Calculated properties

NaAuTe (P63/mmc); LDA (VWN); calculated energy band gap: 0.00 eV
trigonal W₂Nb (P3̄m1); DFT-PBE; calculated energy band gap: 0.00 eV
B1 lithium hydride; HSE06@PBE; calculated energy band gap: 3.98 eV
MgO (Fm-3m), -1% biaxial strain in the (111) plane; HSE06@PBE; calculated energy band gap: 6.66 eV [measured: unstrained MgO (Fm-3m): band gap 7.7 eV (approximate)]
rock-salt strontium selenide (Fm3̄m), at 6 GPa; GW (G0W0@PBE); calculated energy band gap: 3.13 eV [measured: SrSe (NaCl type, Fm-3m) at ambient pressure: optical gap 3.73 eV (300 K, absorption edge)]
layered lithium niobite, +1.5% biaxial strain in the (0001) plane, other dimensions held; GW (G0W0@PBE); calculated energy band gap: 2.33 eV
tetragonal MgZnO₂ (P4̄m2); HSEsol; calculated energy band gap: 3.57 eV [measured: Mg0.5Zn0.5O (alloy): band gap 4.5 eV (film)]
CdPdF6 (R-3); PBE0@PBE; calculated energy band gap: 4.76 eV
zinc-blende beryllium selenide; DFT-HSE06; calculated energy band gap: 3.50 eV [measured: band gap 4.3 eV (adamantine, 300 K)]
trigonal AlB₂N₂P (P3m1), +0.75% biaxial strain in the (0001) plane; DFT-PBEsol; calculated energy band gap: 0.00 eV
B3 beryllium telluride, +2.4% biaxial strain in the (110) plane; GW (G0W0@PBE); calculated energy band gap: 2.63 eV [measured: unstrained BeTe (zinc blende, F-43m): band gap 2.8 eV (300 K, indirect, optical reflection)]
antifluorite sodium oxide; HSE06@PBE; calculated energy band gap: 3.48 eV